Computed values

According to r2SCAN meta-GGA, SrZr27Ti26C54 (P-1) has a net magnetic moment of 0.00 μB per atom.

According to r2SCAN meta-GGA, orthorhombic Gd₃GaO (Pnma) has a net magnetic moment of 4.60 μB per atom.

According to r2SCAN meta-GGA, rhombohedral cadmium aluminate (R3m) has a net magnetic moment of 0.00 μB per atom.

According to r2SCAN meta-GGA, tetragonal Nb₄W₂Mo₃ (I4/mmm) has a net magnetic moment of 0.00 μB per atom.

At the r2SCAN meta-GGA level, cubic YCr₂Al₂₀ (Fd3̄m) shows a net magnetic moment of 0.14 μB per atom.

At the r2SCAN meta-GGA level, tetragonal Zr₂Be₂In (P4/mbm) shows a net magnetic moment of 0.00 μB per atom.

According to r2SCAN meta-GGA, Gd4Te7 (P-4m2) (remark: the magnetic order is undecided) has a net magnetic moment of 2.55 μB per atom.

According to r2SCAN+rVV10, cubic BaPd₄Bi₁₂ (Im3̄) has a net magnetic moment of 0.00 μB per atom.

At the r2SCAN meta-GGA level, scheelite calcium tungstate shows a net magnetic moment of 0.00 μB per atom.

At the r2SCAN meta-GGA level, orthorhombic Tb₃Cu₄Sn₂Ge₂ (Immm) (remark: 4f moments left out) shows a net magnetic moment of 0.00 μB per atom.

At the r2SCAN meta-GGA level, Pd13Ge2 (C2/m) shows a net magnetic moment of 0.00 μB per atom.

At the r2SCAN meta-GGA level, tetragonal La₅N₄ (I4/m) shows a net magnetic moment of 0.00 μB per atom.